Calculated properties

rhombohedral Al5In2P3As4 in R3m / optB88-vdW / harmonic mean of the directional hole effective masses: 0.293 mₑ
triclinic Be2Ge2PBi2As in P1 / DFT-r2SCAN (remark: doubtful: the gap is so narrow that the bands may be inverted) / harmonic mean of the directional hole effective masses: 0.108 mₑ